First-principles data

[HSE] wurtzite GaN, interstitial F complexed with B incorporated on the Ga sublattice, charge 0, spin 1/2, about Cs symmetry, nucleus: Ga with 4 N at 1.94 to 1.96 Å, 2.97 Å from the atom with the most spin, mean of 2 alike: C_Q(⁶⁹Ga) = 6.54 MHz, EFG asymmetry (V_xx − V_yy)/V_zz = 0.13, integrated spin magnetization in the atom's Voronoi volume = 0.001 electrons, N_p↑ − N_p↓ in the atom's PAW sphere = -0.001 electrons, d-orbital spin population in the atom's PAW sphere = 0.001 electrons
[r²SCAN on HSE06 geometries] monoclinic Ga2O3, Li incorporated on the Ga sublattice complexed with Fe incorporated on the Ga sublattice, charge 0, spin 5/2, on the Ga site with 4 O at a mean 1.84 Å and the Ga site with 6 O at a mean 2.00 Å, about C1 symmetry, nucleus: Ga with 6 O at 1.92 to 2.09 Å, 5.61 Å from the atom with the most spin: C_Q(⁶⁹Ga) = 12.2 MHz, integrated spin magnetization in the atom's Voronoi volume = -0.007 electrons